DFT-r2SCAN run on amorphous indium-zinc oxide (5:1 In:Zn), O atom (bonded to 3 In and 1 Zn; 3.97 Å from the defect) at an O vacancy holding one H (charge -1; as H on metal; the missing O was bonded to 3 In; nearest metals In at 1.9 Å, In at 2.0 Å, In at 2.4 Å, In at 2.7 Å and Zn at 4.0 Å) (remark: such values missed their lab check; a learned potential made the glass; the structure isn't a minimum in HSE06; it may ionize in a larger cell; metals trap two of the electrons, and in HSE06 such forms are almost never as stable as charge +1; the sign means little, as η is near 1) finished: ¹⁷O quadrupolar coupling constant C_Q = -1.72 MHz, quadrupolar asymmetry = 0.94
optB88-vdW//rev-vdW-DF2 run on layer of adsorbed NO on silicon-terminated TaSi₂ (10-12), 1.53 nm² cell (remark: not checked against measurements; the surface itself rearranges; at best metastable in rev-vdW-DF2) finished: average adsorption energy per adsorbate at a coverage of 5.2 nm⁻² (negative if bound) = -2.60 eV, average adsorption energy per adsorbate at a coverage of 6.5 nm⁻² (negative if bound) = -2.53 eV, average adsorption energy per adsorbate at a coverage of 9.2 nm⁻² (negative if bound) = -2.26 eV
rev-vdW-DF2 run on bare Ta(110), ordered monolayer of the phosphonic acid C8H19O3P (R-PO(OH)2 → RPO3H* + ½ H2, R = octyl), 5.21 molecules per nm², 2 per cell (remark: this kind of calculation missed its lab check; such tilts were far too large) finished: average inclination of the tails to the substrate normal = 24 degrees
B3LYP-D4/C-PCM run on fourth intermediate in the aqueous cleavage of the Si-N bond of Si(NH2)2(OH)-NHSiH3 (a cluster model of silicon nitride) by water (helped by NH3), 3 further explicit waters, etchant at 1 mol/L, associative path; at this point: adduct finished: Si–N distance to the leaving group = 2.056 Å
dielectric-dependent range-separated hybrid r²SCAN run on Ru on Se's site in free-standing monolayer 2H-WSe2 finished: q at E_F = E_VBM + E_g/2 = 0.00 e, maximum stable defect charge q_max = 1 e, minimum stable defect charge q_min = -1 e
scalar-relativistic MP2 run on an isolated pair of neutral C and Zn atoms, lowest electronic state found, head-on collision, by centre-of-mass energy (remark: not checked against measurements) finished: minimum internuclear distance at a collision energy of 1000 eV = 0.3534 Å, minimum internuclear distance at a collision energy of 3000 eV = 0.217 Å
PW6B95-D3(BJ)//ωB97X-D3(BJ) run on protonolysis reaction WF₆(g) + HCl(g) → WClF₅(g) + HF(g) (remark: the same calculation in ωB97M-V missed its lab check on transition metals' reaction enthalpies) finished: molar reaction enthalpy Δ_rH at T = 298 K = 34.9 kJ/mol
transition-state theory on rev-vdW-DF2//r²SCAN+rVV10 run on amorphous HfO₂ with 6.7 OH per 100 Å² of surface, reaction [C6H5S]* + HfCp(NMe2)3 → NMe2* + [C6H5S]Hf(C5H5)(NMe2)2 (HfCp(NMe2)3 = (cyclopentadienyl)tris(dimethylamido)hafnium) at a full inhibitor layer of benzenethiol (bound by PhSH + OH* → C6H5S* + H2O; 4.2 per nm²), less one molecule per cell,, 1.19 nm² cell, gas at 10 Pa (remark: not checked against measurements; from a constrained structure, not a true saddle; one patch of a glass that a learned potential made; with estimated vibrations) finished: log10(r_net / s⁻¹) per site at 150 °C, competing reactions neglected = -19.1, log10(r_net / s⁻¹) per site at 250 °C, competing reactions neglected = -16.8, log10(r_net / s⁻¹) per site at 350 °C, competing reactions neglected = -15.2
DFT (LDA) run on wurtzite Al0.67Sc0.33N with Ti on 2.08% of the cation sites and C on 2.08% of the anion sites, stress-free, one quasi-random Al31Sc16TiCN47 cell (remark: the same calculation in r2SCAN+rVV10 missed its lab check) finished: electromechanical coupling coefficient k_t² = 28.0 %
DFT-HSE06 run on interstitial O in non-crystalline In-Zn oxide of metal ratio In:Zn = 1:3, at a site where it rests at charge 0 as a peroxide ion, with O bonded to Zn at 1.95 Å, In at 2.21 Å, and O bonded to Zn at 1.95 Å, Zn at 2.06 Å, Fermi level at the conduction band minimum, against ½O2 (remark: a learned potential made the glass; not checked against measurements, and a related check on crystals missed; one site in one model) finished: charged-state formation energy (q = 0) = 0.56 eV
B3LYP-D4/C-PCM run on second reaction intermediate of Si-Ge bond breaking in the wet etching of SiGe by aqueous OH⁻ (cluster model SiH₂F-GeH₃), 3 further explicit waters, etchant at 1 mol/L, associative path; at this point: with the bond broken and a new group on the center finished: Si–Ge distance to the leaving group = 4.399 Å, new Si–O bond length = 1.619 Å, angle of the new bond relative to the bond to the leaving group = 91 degrees
transition-state theory on rev-vdW-DF2//r²SCAN+rVV10 run on Ru(0001) clean surface, reaction Hf(NMe2)4 → Hf(NMe2)3* + NMe2* (dissociative adsorption), 1.01 nm² cell (remark: r2SCAN+rVV10 missed its lab check on barriers; crowded by its periodic images) finished: log10 k (s⁻¹) for barrier crossing from the adsorbed state, 100 °C = 4.4, log10 k (s⁻¹) for barrier crossing from the adsorbed state, 200 °C = 6.2, log10 k (s⁻¹) for barrier crossing from the adsorbed state, 300 °C = 7.4, log10 k (s⁻¹) for barrier crossing from the adsorbed state, 400 °C = 8.2
r²SCAN with HSE06 band edges run on Al₇N₈Sc (space group Cm, monoclinic), Hf replacing Sc, an ordered alloy (remark: a further charge may be stable; this method missed its lab check) finished: most positive thermodynamically stable charge state = 1 e, lowest stable charge state q = 0.00 e
r²SCAN+rVV10 run on α-cristobalite SiO₂(101) with 4.9 ≡Si-OH per nm² (one OH per surface Si bearing it), etch step (*O)2(*S)SiF + HF(g) + H2O(g) → (*O)(*S)SiF2 + *OH + H2O(g) (HF breaking the Si-O back bond, with H2O as the proton's relay; S in place of one of the site's O neighbours), 1.63 nm² cell finished: zero-point energy contribution to the activation energy from the adsorbed state = 0.02 eV, ZPE(TS) − ZPE(separated reactants) = 0.20 eV, ZPE correction to the coadsorption energy of the two reactant molecules before reaction = 0.18 eV, ΔE_ZPE for the reaction, from isolated reactants to isolated products = 0.09 eV
DFT-PBEsol run on Ba-substituted polar orthorhombic HfO₂ with Ba on 6.25% of cation sites and 3.12% of the O sites vacant to compensate it, stress-free, one quasi-random Hf30Ba2O62 cell, lowest unconstrained path found for polarization reversal in 32 formula units (remark: not checked against measurements) finished: polarization reversal barrier = 25.0 meV per formula unit
HSE06 ΔSCF on r²SCAN+rVV10 geometries run on hydroxylated wurtzite ZnO(0001) with a bridging OH density of 5.6 × 10¹⁴ cm⁻², surface O atom (bonded to 4 Zn; 2.1 Å below the surface's top heavy atom; one of 6 alike) (remark: the slab has an unscreened polarization field; the slab's own field lowers the top's lines by roughly 0.2 eV against the substrate's) finished: XPS chemical shift of O 1s from the substrate component = -0.19 eV